{"formula": "rock-salt LaP", "sg": "Fm-3m", "xc": "PET-MAD-S 1.6 (machine-learned potential)", "bulk modulus [GPa]": 78, "experiment": "bulk modulus 67 GPa"}
{"formula": "monoclinic Ge2 N4 Sn1", "sg": "Cc, No. 9", "xc": "PET-OMat-S (machine-learned potential)", "shear modulus (Hill average) [GPa]": 72.78, "Young's modulus (Hill average) [GPa]": 187.2, "Poisson's ratio (Hill average)": 0.286, "Vickers hardness (empirical estimate) [GPa]": 10.99, "longitudinal speed of sound in a polycrystal [km/s]": 6.428, "transverse speed of sound in a polycrystal [km/s]": 3.520}
{"formula": "rhombohedral Co1 Cu5 Sn6", "sg": "R-3, No. 148", "case": "+3% biaxial strain parallel to (0001)", "xc": "RPBE", "density of states within about 0.4 eV of the Fermi level [states/eV per atom]": 0.518}
{"formula": "rhombohedral B1 In1 Sb2", "sg": "R3m, No. 160", "xc": "DFT (LDA)", "formation energy [eV/atom]": 0.4}